When orthorhombic Cu2K4PSb (space group Amm2, orthorhombic) is calculated with DFT-PBEsol, the enthalpy of formation is -0.30 eV per atom.